{"formula": "orthorhombic yttrium fluoride", "sg": "Pnma", "case": "phosphorus interstitial defect (Pᵢ)", "xc": "r²SCAN", "P–Y nearest-neighbour bond length for charge -4 [angstrom]": 2.69}